First-principles data

ruthenium in place of an tantalum atom in amorphous Ru50Ta50, mean over sites by RPBE on r²SCAN geometries (remark: the same calculation in r2SCAN missed its lab check; a learned potential made the glass; only 1 site gave a value; sites were chosen for an easy hop of the host's atom) → activation energy of the vacancy hop relative to Ta's own (barrier difference less binding) 0.28 eV
molybdenum in place of an tantalum atom in amorphous Ta50N32O18, mean over sites by PBEsol on r²SCAN geometries (remark: not checked against measurements; a learned potential made the glass; the electronic state varies in some hops; some hops differ from the host atom's; sites were chosen for an easy hop of the host's atom) → activation energy of the vacancy hop relative to Ta's own (barrier difference less binding) 0.36 eV